DFT results

Q: What does HSE06 ΔSCF on r²SCAN geometries give for a W–vacancy defect pair (W_Mo–V_S) in 2H-MoS₂ [P6₃/mmc, #194] (2H polytype, at the measured lattice, charge 0, atom: S with 1 W at 2.38 Å and 2 Mo at 2.41 to 2.42 Å, 2.4 Å from the defect) (remark: such values missed their lab check, which had only other elements)?
A: The core-level S 2p binding-energy shift (relative to the perfect crystal) is 0.12 eV.

Q: What does rev-vdW-DF2 give for Mo((CH₃)₃CN)2(N(CH₃)₂)2* → Mo((CH₃)₃CN)(N(CH₃)₂)2* + (CH₃)₃CN* on Mo(110) at an Si precoverage of 11.4 nm⁻² (A = 1.75 nm²) (remark: this method missed its lab check on clean surfaces' barriers; the surface itself rearranges)?
A: The activation barrier from the adsorbed reactant is 0.87 eV, the energy of the transition state relative to the gas-phase reactant is -1.71 eV and the energy of the transition state less that on the clean surface, both relative to the gas is 2.50 eV.